At the r2SCAN level, Zr dopant at the fcc-Cu Σ7(111) twist GB (lowest-energy site, one solute atom per 1.16 nm²) shows a shortest Zr-Cu distance from the solute of 2.45 Å, a Bader charge of the Zr solute of 1.58 e and a Voronoi volume of the Zr solute of 14.0 Å³.